| Formula | Space group | Method | Incompressibility [GPa] |
|---|---|---|---|
| Sc2GeS | R-3m | r2SCAN+rVV10 | 88 |